We ran HSE06 on Al5P4Sb (#8) (on the lattice of Ga5P4Sb) and found that its mean nearest-neighbour (NN) spacing is 2.391 Å and its average distance from the Al site to its 4 nearest neighbors is 2.426 Å.
When AlInN2 (#26) (-2.4% biaxial strain in the (010) plane, other dimensions held) is calculated with r2SCAN, the mean nearest-neighbour (NN) spacing is 1.926 Å, the shortest bond length from In to its first coordination sphere is 2.104 Å and the distance from indium to the furthest atom in its first coordination sphere is 2.151 Å.